Calculated properties

We ran PBEsol on HSE06 geometries on the tantalum interstitial in α-Al2O3 [R-3c] (charge +1, spin 1, about S6 symmetry, nucleus: O with 4 Al at 1.87 to 2.23 Å and 1 Ta at 2.15 Å, 2.15 Å from the atom with the most spin, mean of 6 alike) and found that its Fermi contact hyperfine coupling a_iso of ¹⁷O is 1.62 MHz, its ¹⁷O anisotropic HFCC A_aniso (A∥ = A_iso + 2A_aniso) is 2.39 MHz, its e²qQ/h for ¹⁷O is -1.37 MHz and its Voronoi spin population of the atom is 0.088 electrons.
When the fluorine–fluorine complex (F_O–F_O) in rock salt MgO (charge +1, spin 1/2, about D2h symmetry, nucleus: O with 6 Mg at 2.09 to 2.14 Å, 2.09 Å from the atom with the most spin, mean of 4 alike) is calculated with r2SCAN on HSE06 geometries (remark: this charge is never the stable one; in a test radical the isotropic part was over 25% off the all-electron value), the Fermi contact hyperfine coupling a_iso of ¹⁷O is -79.0 MHz and the ¹⁷O anisotropic HFCC A_aniso (A∥ = A_iso + 2A_aniso) is -2.85 MHz.
We ran PBEsol on HSE06 geometries on the zinc–iron complex (Zn_Ga–Fe_Ga) in β-Ga2O3 [C2/m] (charge +2, spin 3, on the Ga site with 4 O at a mean 1.84 Å and the Ga site with 6 O at a mean 2.00 Å, about C1 symmetry, nucleus: O with 3 Ga at 1.86 to 2.02 Å, 6.53 Å from the atom with the most spin) (remark: the ground state is unsure; not a gapped ground state in this method) and found that its Fermi contact hyperfine coupling a_iso of ¹⁷O is -5.67 MHz, its ¹⁷O anisotropic HFCC A_aniso (A∥ = A_iso + 2A_aniso) is -6.74 MHz, its e²qQ/h for ¹⁷O is 1.07 MHz and its Voronoi spin population of the atom is 0.254 electrons.
We ran DD-PBE0 on HSE06 geometries on the oxygen–germanium complex (O_i–Ge_La) in A-type La2O3 (charge +2, spin 1/2, about C1 symmetry, nucleus: O with 1 O at 1.32 Å and 3 La at 2.58 to 3.27 Å, part of the defect and with the most spin) and found that its Fermi contact hyperfine coupling a_iso of ¹⁷O is -40.9 MHz, its ¹⁷O anisotropic HFCC A_aniso (A∥ = A_iso + 2A_aniso) is -94.4 MHz, its e²qQ/h for ¹⁷O is 16.3 MHz and its Voronoi spin population of the atom is 0.530 electrons.